formula, space group, system, functional, remark, result
Ti4CuSi4, C2/m, "(0 1 0) surface plane, 3.6 Å thick", DFT-PBEsol, -, density of states within about 0.2 eV of the Fermi energy 1.159 states/eV per atom
NaSr3RuO6, R-3c, "Rh atom occupying a Ru lattice site (Rh_Ru), on 1 of 4 sublattice sites", DFT-r2SCAN, not the ground state; doubtful, total spin magnetic moment of the cell 7 Bohr magnetons; maximum local spin moment 1.768 Bohr magnetons
Ca3RuO6, R-3, -, MS-PBEl, -, maximum local spin moment 1.454 Bohr magnetons
BaScCuSe3, Cmcm, "Cl substituting for Se (4-fold site), 1 in 18", DFT-r2SCAN, -, substitutional energy 0.3 eV
Ga2Al6N4SbAs3, Cm, -, DFT-PBEsol, -, density of states within about 0.4 eV of the Fermi energy 0.234 states/eV per atom
CuIn4, P4/nbm, "(001) surface, 11.5 Å film", DFT-r2SCAN, doubtful, WF 3.9 eV
Hf3Ti2Se8Te2, -, sheet, HSE12s, -, electron affinity χ 5.0 eV
YHBrI, P-6m2, -, r²SCAN50, -, theoretical largest gap near E_F 6.450 eV; theoretical HOMO-LUMO gap 6.450 eV
Fe4PdPtB4, P4/m, -, r²SCAN+SOC, -, density of states within about 0.4 eV of the Fermi energy 0.574 states/eV per atom; maximum local spin moment 2.636 Bohr magnetons; maximum on-site orbital magnetic moment (absolute value) 0.052 Bohr magnetons; ΔH_mix relative to Fe2PdB2 (P4/mbm) and Fe2PtB2 (P4/mbm) 1.725 meV per atom
Fe2PtPdNi2, P4/mmm, "(1 1 0) surface plane, 3.7 Å thick", DFT-HSE06, -, WF 4.7 eV
Nb2VMo, F-43m, "(1 1 0) surface plane, 4.5 Å thick", HSEsol, -, theoretical electronic band gap 0.0 eV
Mn8Co, I4/mmm, "(1 0 1) surface plane, 12.5 Å thick", DFT-PBEsol, doubtful, total magnetic moment per atom 0.2 Bohr magnetons per atom
ZrPd2In, P4/mmm, -, DFT-r2SCAN, -, density of states within about 0.2 eV of the Fermi energy 0.564 states/eV per atom; ⟨v_F⟩ 3.907 10⁵ m/s
Ba3CrN3, P63/m, "(0001) surface plane, 10.8 Å thick", r²SCAN+rVV10, -, specific surface energy 0.7 J m-2
delafossite CuAlO2, R-3m, "Re atom occupying a Cu lattice site (Re_Cu), on 1 of 16 sublattice sites", DFT-r2SCAN, -, total spin magnetic moment of the cell 4 Bohr magnetons
Sr2In3, Fdd2, "(1 0 0) surface plane, 11.3 Å thick", DFT-r2SCAN, -, density of states within about 0.2 eV of the Fermi energy 0.617 states/eV per atom